{"formula": "ZrTi3N4", "sg": "Pm-3m", "case": "(110) surface, ending in half a plane of Ti2N2 over ZrTiN2", "xc": "r2SCAN meta-GGA", "shift of the outer Ti atoms toward the vacuum, relative to the slab midplane [angstrom]": -0.32, "shift of the outer N atoms toward the vacuum, relative to the slab midplane [angstrom]": -0.09}
{"formula": "Ni2Si0.25Ge0.75O4", "sg": "No. 227", "case": "random substitutional alloy", "xc": "r2SCAN+U", "cell volume per atom [Å³/atom]": 9.8}
{"formula": "monoclinic LaC", "sg": "No. 12", "xc": "r2SCAN+rVV10", "calculated monolayer band gap [eV]": 0.00}
{"formula": "monoclinic FeAg2F6", "sg": "No. 12", "xc": "r2SCAN meta-GGA", "cell volume per atom [Å³/atom]": 13.5}
{"formula": "tetragonal ordered AlSb0.5As0.5", "sg": "No. 115", "case": "(100) facet, terminated by AlSb over AlAs, from the bulk band edges", "xc": "HSE06 hybrid DFT", "E_vac − E_VBM [eV]": 5.43}
{"formula": "L12 SnPt3", "sg": "No. 221", "case": "(110) facet, terminated by a half layer of PtSn over 2 Pt", "xc": "r2SCAN meta-GGA", "shift of the outer Pt atoms toward the vacuum, relative to the slab midplane [angstrom]": -0.19, "shift of the outer Sn atoms toward the vacuum, relative to the slab midplane [angstrom]": -0.10}
{"formula": "rhombohedral SiAsTe3", "sg": "No. 148", "xc": "r2SCAN+rVV10 with HSE06 band edges", "Fermi-level limit for hole doping measured upward from the top of the valence band [eV]": -0.17}
{"formula": "monoclinic CdBiS2Br", "sg": "No. 12", "case": "Bi vacancy defect", "xc": "HSE06 hybrid DFT", "remark": "further charges may be stable", "charge-state transition level (+/3+) referenced to the VBM [eV]": 0.65, "charge-state transition level (+/3+) under the CBM [eV]": 1.93, "charge-state transition level (3-/+) referenced to the VBM [eV]": 1.40, "charge-state transition level (3-/+) under the CBM [eV]": 1.18}